Calculated properties

- gaseous CrO2(OEt)2, name: diethoxodioxochromium: binary-encounter-Bethe (BEB) theory on G0W0 levels//ωB97X-D3(BJ) (remark: not checked against measurements) peak electron-impact total ionization cross section (TICS) 21.1 Å², electron energy at which the ionization cross section peaks 87 eV
- W migration along the hcp Ru (11-23)[1-100] symmetric tilt GB: RPBE (remark: the same calculation in r2SCAN missed its lab check; may depend on the cell's width) change in diffusion activation energy from bulk to boundary (direction of lowest activation energy) -2.34 eV, activation energy in the easiest direction minus the bulk value, plus the segregation energy -2.61 eV
- GaAl7N8 in Cm, Ir on Ga's site, an ordered alloy: r²SCAN with HSE06 band edges (remark: spin-orbit coupling matters here, and is left out; less sure for a partly filled d or f shell; the host's gap may be too narrow) (-2/-1) thermodynamic transition level above the valence band edge 4.27 eV, (-2/-1) thermodynamic transition level below the conduction band edge 0.96 eV
- silicon (Si), In_Si–Au_Si pair, charge -1, spin 1/2, about Cs symmetry, nucleus: Si with 4 Si at 2.32 to 2.36 Å, 4.7 Å from the atom with the most spin, mean of 2 alike: hybrid DFT (HSE06) (remark: the isotropic part lacks core polarization) isotropic HFCC of ²⁹Si -13.4 MHz, axial spin-dipolar term b of the ²⁹Si A-tensor (A∥ = a_iso + 2b) -2.54 MHz
- ordered Hf0.5Zr0.5O2 in Pc, Ti_Hf–La_Zr pair, polar orthorhombic phase, Hf and Zr in alternate (001) planes, charge -2, spin 1/2, about C1 symmetry, nucleus: Zr with 7 O at 2.05 to 2.26 Å, 3.47 Å from the atom with the most spin: r²SCAN on HSE06 geometries (remark: hardly checked against measurements for such a metal; the isotropic part is numerically unsure by about 3 MHz; the isotropic part lacks core polarization; in a test radical the isotropic part was over 25% off the all-electron value) ⁹¹Zr Fermi contact term A_iso -2.05 MHz
- a-GaZnO (Ga:Zn = 1:1), O atom (bonded to 3 Ga and 1 Zn; 2.52 Å from the defect) at an O vacancy (charge +2; the missing O was bonded to 2 Ga and 1 Zn; nearest metals Zn at 1.8 Å, Ga at 2.0 Å, Ga at 2.4 Å, Ga at 3.0 Å and Zn at 3.2 Å): DFT (r2SCAN) (remark: not checked against measurements; a learned potential made the glass; without the cell's charged background, about 0.2 eV higher per unit of positive charge; with the core hole its sign may differ) ΔEB(O 1s, initial state) with respect to the pristine-film O average 0.02 eV, initial-state O 1s core-level shift (CLS) from the same atom's binding energy in the pristine structure 0.17 eV
- 4H-SiC in P63mc, Be on Si's site next to P on C's site, 4H polytype, charge -1, on the Si site with 4 C at 1.89 to 1.90 Å and the C site with 4 Si at 1.89 Å, atom: Be with 3 C at 1.85 to 1.86 Å and 1 P at 2.05 Å, part of the defect: PBEsol ΔSCF on r²SCAN geometries (remark: such values missed their lab check, which had only other elements) Be 1s core-level binding energy shift relative to substitutional Be on the Si site in charge state -2 0.21 eV
- bare MgO(100) surface with no adsorbates, band of the antisymmetric C-H stretch of CH3 bonded to Si (4 modes per cell) at the reacting site after the step SiMe3(NMe2) → SiMe3* + NMe2*, 1.4 nm² cell: rev-vdW-DF2 (remark: not checked against measurements; the product may have lower forms) per-cell infrared absorption intensity for light polarized normal to the surface 6.3 km/mol
- amorphous In-Ga-Zn-O (In:Ga:Zn = 5:1:3), O atom (of a hydroxyl; neighbours Zn at 2.20 Å (which has 5 O), In at 2.25 Å (6 O), In at 2.32 Å (5 O), In at 2.46 Å (6 O); H at 0.975 Å; 0.98 Å from the defect) at interstitial H (charge +1; as a hydroxyl; nearest metals Zn at 2.6 Å, In at 2.6 Å, In at 2.7 Å, In at 2.7 Å and In at 2.8 Å): DFT (r2SCAN) (remark: such values missed their lab check; a learned potential made the glass) nuclear quadrupole coupling constant C_Q of ¹⁷O -5.64 MHz, electric field gradient asymmetry parameter 0.25
- clean Al(100) surface after addition of 18.9 Cl/nm², recoil ejection of AlCl2 from the surface, kick along the outward normal to the group AlCl2 as a whole, which has 2 Al-Cl bonds to the surface and whose Al lies 1.30 Å below the highest atom, 1.27 nm² cell at 0 K: r²SCAN molecular dynamics (remark: not checked against measurements) kinetic energy left in the outward centre-of-mass motion of AlCl3 once free of the surface, estimated for a recoil of 2.475 eV 0.27 eV, kinetic energy left in the outward centre-of-mass motion of AlCl3 once free of the surface, estimated for a recoil of 3.663 eV 1.24 eV
- gallium(III) nitride (GaN), In_Ga–Fe_Ga pair, charge +1, spin 2, about Cs symmetry, nucleus: Ga with 4 N at 1.93 to 1.96 Å, 3.24 Å from the atom with the most spin, mean of 2 alike: DD-PBE0 on HSE06 geometries nuclear quadrupole coupling constant (NQCC) of gallium-69 11.5 MHz, atomic spin population (Voronoi partitioning) 0.014 electrons
- α-Al2O3 in R-3c, Bi on Al's site, charge +1, spin 1/2, about C3 symmetry, nucleus: O with 4 Al at 1.83 to 2.00 Å, 4.2 Å from the atom with the most spin, mean of 3 alike: PBEsol on HSE06 geometries (remark: the sign means little, as η is near 1) CQ(¹⁷O) -1.95 MHz